Calculated properties

According to rev-vdW-DF2, the Cl-transfer step from adsorbed Al(CH<sub>3</sub>)Cl to the Ru(0001) surface, Al(CH<sub>3</sub>)Cl* → Al(CH<sub>3</sub>)* + Cl* (remark: this method puts whole depositions too far uphill) has a Δ<sub>r</sub>E for separately adsorbed species of -0.44 eV.
According to r2SCAN+rVV10//rev-vdW-DF2, the reaction Ir(EtCp)* + H* → Ir* + EtCpH* on Al/Ir-terminated IrAl(110) (EtCpH: 1-ethylcyclopentadiene) (remark: this method puts whole depositions too far uphill) has a Δ<sub>r</sub>E for separately adsorbed species of 1.12 eV.
At the RPBE//rev-vdW-DF2 level, the reaction HCOOH* + O* → HCOO* + OH* on Mo(111) (remark: not checked against measurements) shows a Δ<sub>r</sub>E for separately adsorbed species of -0.68 eV.
According to optB88-vdW//rev-vdW-DF2, the reaction Al(C2H5)2(Cp)* → Al(C2H5)2* + (Cp)* on Al-terminated Al3Ti(110) (remark: this method puts whole depositions too far uphill) has a Δ<sub>r</sub>E for separately adsorbed species of -0.45 eV.
According to r2SCAN+rVV10//rev-vdW-DF2, the reaction CH3C(O)2CHC(CH3)O* → acac* + O* on Cu(111) (acac: acetylacetonate) (remark: not checked against measurements) has a Δ<sub>r</sub>E for separately adsorbed species of -0.27 eV.
At the r2SCAN+rVV10 level, the reaction MoO2Cl2 → MoO2Cl* + Cl* on hydroxylated monoclinic HfO2(-111), with 2.3 terminal OH and 2.3 bridging OH per nm² (1.31 nm² cell) (remark: not checked against measurements; other bonds change too) shows an energy change of reaction from isolated reactants to adsorbed products of -2.34 eV.
According to rev-vdW-DF2//r2SCAN+rVV10, the reaction C4H10N* → C4H9* + HN* at a full inhibitor layer of butylamine (bound by BuNH2 → C4H10N* + ½ H2; 6.1 per nm²) on clean W(110) (A = 1.48 nm² per cell) (remark: r2SCAN+rVV10 missed its lab check on layers' densities and losses; the products may lie far above their lowest places) has a reaction energy excluding product desorption of -0.24 eV.
At the optB88-vdW//rev-vdW-DF2 level, AlH(CH<sub>3</sub>)I(ads) → Al(CH<sub>3</sub>)I(ads) + H(ads) on Al-terminated θ-phase CuAl<sub>2</sub>(001) (remark: this method puts whole depositions too far uphill) shows a Δ<sub>r</sub>E for separately adsorbed species of 0.14 eV.